Task: estimate the rev-vdW-DF2 result for CuI on Al-terminated θ-CuAl₂(001) with 3.4 preadsorbed CH₃CH(CH₂)CH₃ per nm² (supercell area of 1.46 nm²) (remark: the surface itself rearranges).
Answer: shortest bond from adsorbate Cu to surface Cu 2.35 Å, shortest bond from adsorbate Cu to surface Al 2.54 Å and Cu-I bond length within the adsorbate 2.44 Å

Q: What does rev-vdW-DF2 give for Cu(acac) adsorbed on Al/Cu-terminated η2-CuAl(001) (axes b < c < a) (acac: acetylacetonate)?
A: The shortest bond from adsorbate Cu to surface Cu is 2.48 Å, the shortest bond from adsorbate Cu to surface Al is 2.50 Å, the shortest bond from adsorbate C to surface Al is 2.15 Å, the shortest bond from adsorbate O to surface Al is 1.77 Å, the longest C-C bond length within the adsorbate is 1.53 Å and the longest Cu-O bond length within the adsorbate is 2.20 Å.